First-principles data

[HISS] interstitial hydrogen near the interface between SiO₂ and Si(110), Δz = 3.4 Å into Si from interface 2, 2 Si bonded in the +1 state, 1 Si in the -1 state (remark: one site in one model; a metastable level in HSE06; its depth differs with its charge; the same calculation in HSE06 missed its lab check): Et − Ev (+1/0), Si = 1.16 eV, Et − Ev (0/-1), Si = 1.18 eV